First-principles data

## GaNb5Sb2 (2 1 0) surface (I4/mcm)
DFT (r2SCAN) results
vacuum work function: 3.85 eV

## CrLaSb3 (1 0 1) surface (Pbcm)
r2SCAN+rVV10 results
vacuum work function: 4.09 eV

## C15 Al2Sc (1 1 0) surface
DFT (r2SCAN) results
vacuum work function: 4.16 eV

## Sn4RhMg (1 1 4) surface (I4/mcm)
RPBE results
vacuum work function: 3.92 eV

## Nb3Ta2O12 (1 0 0) surface (Pbcn)
DFT (r2SCAN) results
vacuum work function: 4.57 eV

## Sc2GeN (21-30) surface (P63/mmc)
r2SCAN+rVV10 results
vacuum work function: 2.98 eV

## Zr3Ni2Ge3 (Cmcm), (001) surface, no spin
DFT (r2SCAN) results
vacuum work function: 4.63 eV

## CdAg4Tb (1 0 0) surface (F-43m)
DFT (r2SCAN) results
vacuum work function: 4.19 eV

## In5Rh2Sc4 (1 0 -1) surface (P2/m)
DFT (r2SCAN) results
vacuum work function: 4.44 eV

## ScAg2 (I4/mmm), (110) surface
r2SCAN+rVV10 results
vacuum work function: 4.17 eV

## SnLa2CaN (1 1 0) surface (P4/mmm)
r2SCAN+rVV10 results
vacuum work function: 2.43 eV

## YRhCd2 (Cmcm), (112) surface
DFT (r2SCAN) results
vacuum work function: 3.84 eV